{"formula": "AgPd6Ti", "sg": "#123", "xc": "r2SCAN", "remark": "metallic, and in good metals electrons carry most of the heat", "K/μ": 3.19, "vl [km/s]": 4.74, "shear-wave speed cs [km/s]": 2.23, "average speed of sound [km/s]": 2.51, "Debye temperature θD [K]": 302, "minimum phonon thermal conductivity [W/mK]": 0.84}
{"formula": "AgTaWO6", "sg": "P-31c", "xc": "r2SCAN", "K/μ": 3.00, "vl [km/s]": 3.89, "shear-wave speed cs [km/s]": 1.87, "average speed of sound [km/s]": 2.10, "Debye temperature θD [K]": 265, "minimum phonon thermal conductivity [W/mK]": 0.76}
{"formula": "Ge4PdPt3Sr2", "sg": "#115", "xc": "r2SCAN", "remark": "metallic, and in good metals electrons carry most of the heat", "K/μ": 3.17, "vl [km/s]": 3.97, "shear-wave speed cs [km/s]": 1.87, "average speed of sound [km/s]": 2.10, "Debye temperature θD [K]": 232, "minimum phonon thermal conductivity [W/mK]": 0.59}
{"formula": "La6ZnIn5", "sg": "Cmmm", "xc": "r2SCAN", "remark": "metallic, and in good metals electrons carry most of the heat", "K/μ": 2.17, "vl [km/s]": 3.48, "shear-wave speed cs [km/s]": 1.86, "average speed of sound [km/s]": 2.08, "Debye temperature θD [K]": 198, "minimum phonon thermal conductivity [W/mK]": 0.41}
{"formula": "W2SeS3", "sg": "P-6m2", "xc": "r²SCAN+rVV10", "K/μ": 1.39, "vl [km/s]": 3.78, "shear-wave speed cs [km/s]": 2.29, "average speed of sound [km/s]": 2.53, "Debye temperature θD [K]": 283, "minimum phonon thermal conductivity [W/mK]": 0.66}
{"formula": "Al5Co4Pd", "sg": "#123", "xc": "r2SCAN", "remark": "metallic, and in good metals electrons carry most of the heat", "K/μ": 1.64, "vl [km/s]": 6.96, "shear-wave speed cs [km/s]": 4.04, "average speed of sound [km/s]": 4.48, "Debye temperature θD [K]": 583, "minimum phonon thermal conductivity [W/mK]": 1.6}
{"formula": "Mo2O16P4Sr", "sg": "#14", "xc": "r²SCAN+U", "K/μ": 2.16, "vl [km/s]": 5.86, "shear-wave speed cs [km/s]": 3.14, "average speed of sound [km/s]": 3.50, "Debye temperature θD [K]": 446, "minimum phonon thermal conductivity [W/mK]": 1.2}
{"formula": "Ag6CuF12", "sg": "#148", "xc": "r2SCAN", "K/μ": 4.68, "vl [km/s]": 3.94, "shear-wave speed cs [km/s]": 1.61, "average speed of sound [km/s]": 1.82, "Debye temperature θD [K]": 224, "minimum phonon thermal conductivity [W/mK]": 0.68}
{"formula": "Ba2S3SeZr", "sg": "#71", "xc": "r²SCAN+rVV10", "K/μ": 2.03, "vl [km/s]": 4.69, "shear-wave speed cs [km/s]": 2.56, "average speed of sound [km/s]": 2.85, "Debye temperature θD [K]": 277, "minimum phonon thermal conductivity [W/mK]": 0.58}
{"formula": "CuSe7SiY3", "sg": "#173", "xc": "r2SCAN", "K/μ": 2.05, "vl [km/s]": 4.25, "shear-wave speed cs [km/s]": 2.31, "average speed of sound [km/s]": 2.58, "Debye temperature θD [K]": 269, "minimum phonon thermal conductivity [W/mK]": 0.61}
{"formula": "Sc6CO3N2", "sg": "C2/m", "xc": "r2SCAN", "remark": "metallic, and in good metals electrons carry most of the heat", "K/μ": 1.35, "vl [km/s]": 9.36, "shear-wave speed cs [km/s]": 5.71, "average speed of sound [km/s]": 6.31, "Debye temperature θD [K]": 834, "minimum phonon thermal conductivity [W/mK]": 2.3}
{"formula": "Cu2Ga2LaY", "sg": "#164", "xc": "r2SCAN", "remark": "metallic, and in good metals electrons carry most of the heat", "K/μ": 2.10, "vl [km/s]": 4.45, "shear-wave speed cs [km/s]": 2.40, "average speed of sound [km/s]": 2.68, "Debye temperature θD [K]": 291, "minimum phonon thermal conductivity [W/mK]": 0.68}